C [Fd-3m], (110) surface, 5.0 Å film, hydrogen-capped / GGA-PBEsol / surface formation energy with respect to the bulk and H2 molecules -0.791 J/m^2
(001)-oriented ST12 germanium surface, 8.9 Å layer with hydrogen surface passivation / PET-OMat-S (machine-learned potential) / surface formation energy with respect to the bulk and H2 molecules 0.368 J/m^2
SiGe [C2/c], (001) surface, 9.6 Å film, hydrogen-capped / PET-OMAD-S (machine-learned potential) / surface formation energy with respect to the bulk and H2 molecules 0.250 J/m^2
4H-SiC [P63mc], (10-10) surface, 5.3 Å film, hydrogen-capped / BLYP (remark: doubtful: it includes the strain energy of another functional's geometry) / surface formation energy with respect to the bulk and H2 molecules -0.222 J/m^2
(100)-oriented SnSi2Ge3 surface [No. 119], 4.0 Å layer with hydrogen surface passivation / PET-OMat-S (machine-learned potential) / surface formation energy with respect to the bulk and H2 molecules 0.187 J/m^2
(001)-oriented ordered Ge0.25Si0.75 surface [No. 10], 13.4 Å layer with hydrogen surface passivation / GGA-PBEsol (remark: doubtful) / surface formation energy with respect to the bulk and H2 molecules 0.238 J/m^2
Sn2SiGe3 [Cm], (010) surface, 6.4 Å film, hydrogen-capped / GGA-PBEsol (remark: doubtful: it includes the strain energy of another functional's geometry) / surface formation energy with respect to the bulk and H2 molecules 0.355 J/m^2
(100)-oriented ordered Sn0.25Si0.75 surface [No. 31], 4.0 Å layer with hydrogen surface passivation / PET-OMAD-S (machine-learned potential) / surface formation energy with respect to the bulk and H2 molecules 0.190 J/m^2
(100)-oriented Ge2Si surface [No. 74], 7.9 Å layer with hydrogen surface passivation / GGA-PBEsol / surface formation energy with respect to the bulk and H2 molecules 0.298 J/m^2
(010)-oriented ordered Sn0.25Si0.25Ge0.5 surface [No. 42], 14.8 Å layer with hydrogen surface passivation / GGA-PBEsol / surface formation energy with respect to the bulk and H2 molecules 0.461 J/m^2
(111)-oriented diamond cubic silicon surface [No. 227], 12.5 Å layer with hydrogen surface passivation / rSCAN (remark: doubtful: it includes the strain energy of another functional's geometry) / surface formation energy with respect to the bulk and H2 molecules 0.101 J/m^2
SnGe [R-3m], (11-20) surface, 6.6 Å film, hydrogen-capped / r²SCAN (remark: doubtful: it includes the strain energy of another functional's geometry) / surface formation energy with respect to the bulk and H2 molecules 0.272 J/m^2
(001)-oriented ordered Si0.5Sn0.5 surface [No. 51], 12.2 Å layer with hydrogen surface passivation / PBE+D3(BJ)+SOC (remark: doubtful: it includes the strain energy of another functional's geometry) / surface formation energy with respect to the bulk and H2 molecules 1.028 J/m^2
(11-20)-oriented Si3Ge2Sn surface [No. 156], 6.0 Å layer with hydrogen surface passivation / GGA-PBEsol / surface formation energy with respect to the bulk and H2 molecules 0.216 J/m^2
(311)-oriented α-tin surface [No. 227], 12.0 Å layer with hydrogen surface passivation / GGA-PBE / surface formation energy with respect to the bulk and H2 molecules 0.587 J/m^2
(11-20)-oriented ordered Sn0.25Ge0.75 surface [No. 156], 8.4 Å layer with hydrogen surface passivation / PET-OMAD-S (machine-learned potential) / surface formation energy with respect to the bulk and H2 molecules 0.323 J/m^2
(100)-oriented Si5C surface [No. 119], 3.6 Å layer with hydrogen surface passivation / GGA-PBE (remark: doubtful: it includes the strain energy of another functional's geometry) / surface formation energy with respect to the bulk and H2 molecules -0.271 J/m^2
(11-20)-oriented ordered Ge0.75Si0.25 surface [No. 160], 6.0 Å layer with hydrogen surface passivation / GGA-PBEsol / surface formation energy with respect to the bulk and H2 molecules 0.309 J/m^2
(100)-oriented SnGeSi surface [No. 44], 8.3 Å layer with hydrogen surface passivation / PBE+D3 (remark: doubtful: it includes the strain energy of another functional's geometry) / surface formation energy with respect to the bulk and H2 molecules 0.262 J/m^2
(001)-oriented ordered Ge0.4Si0.6 surface [No. 12], 5.3 Å layer with hydrogen surface passivation / AM05 (remark: doubtful: it includes the strain energy of another functional's geometry) / surface formation energy with respect to the bulk and H2 molecules 0.308 J/m^2